Computed values

formula	symmetry	theory	formation energy per atom [eV atom⁻¹]
BiCuS	P1	r2SCAN meta-GGA	-0.2